A 2D form of trigonal MnSbTe [No. 156] (1L) was studied in rVV10 (remark: doubtful), where its vacuum work function equals 4.7 eV.
Within BEEF-vdW, tetragonal CoFe6 [No. 139] (remark: doubtful: it includes the strain energy of another functional's geometry) is found to have a formation energy per atom of 0.0 eV atom⁻¹.
Within PBEsol, S substituting for P in Rh3P2 [C222] (1 in 12) (remark: doubtful: it relaxed to a cell whose proportions differ from the given one's by over 8%) is found to have an electronic density of states near the Fermi level (within about 0.4 eV) of 0.520 states/eV per atom.
Within LDA, a 2D form of monoclinic ordered Hf0.5Zr0.25Ti0.25Se2 [No. 10] (layer count 2) (remark: doubtful: the gap is so narrow that the bands may be crossed or inverted) is found to have a theoretical band gap of 0.0 eV.
Within PBEsol, Ta substituting for V in Ti2VMo5 [I4/mmm] (1 in 4) is found to have an electronic density of states near the Fermi level (within about 0.4 eV) of 0.997 states/eV per atom.
orthorhombic Ga2Ag3Sc2 [No. 65] was studied in HSE06, where its electronic density of states near the Fermi level (within about 0.2 eV) equals 0.445 states/eV per atom.
The (010) surface of SrCuBiSe3 [P21/m] (4.1 Å film) was studied in HSE06, where its average nearest-neighbor distance ⟨d_NN⟩ equals 2.568 angstrom, its slab thickness between the outermost nuclei equals 2.588 angstrom and its shortest interatomic distance d_min equals 2.387 angstrom.
The neutral H interstitial in hexagonal BeO (beryllium oxide) [No. 176] (36 atoms per supercell) was studied in mBEEF, where its cell spin magnetic moment equals 1 μ_B and its highest spin magnetic moment among all atomic sites equals 0.392 μ_B.
Within MACE-MPA-0 (machine-learned potential), the neutral H interstitial in tetragonal Al10Cu2Pt3 [No. 139] (30-atom supercell, elemental reference states) is found to have a formation energy E_f of 0.5 eV.
A neutral Se vacancy defect (site 4 of 4) in trigonal WNbS2Se2 [No. 156] (48-atom supercell, elemental reference states) was studied in r²SCAN+rVV10, where its formation energy E_f equals 2.2 eV.
Within HSE06, the (1 0 0) face of orthorhombic BiScO3 [No. 62] (8.8 Å thick film) is found to have a γ_surf of 0.9 J/m².
Sr2SiF8 [C2/m] was studied in r2SCAN, where its theoretical smallest valence-to-conduction band gap at the same k-point equals 7.595 eV.
Within AM05, orthorhombic SnGa2Ca [No. 62] (remark: doubtful: it includes the strain energy of another functional's geometry) is found to have a formation energy per atom of -0.4 eV atom⁻¹.
When La2O3 (P-3m1) is measured, the electron affinity is 1.9 eV. The (10-11) face of A-type lanthanum oxide (11.8 Å thick film) was studied in LDA, where its E_vac − E_CBM equals 1.4 eV.
Within WC, the (10-10) face of hexagonal In3PdRh2Y3 [No. 189] (19.4 Å thick film) is found to have a vacuum work function of 2.9 eV.
Within r²SCAN+SOC, the (10-10) face of hexagonal Sn2Sc6Si [No. 189] (6.6 Å thick film) is found to have an electronic density of states near the Fermi level (within about 0.2 eV) of 1.430 states/eV per atom.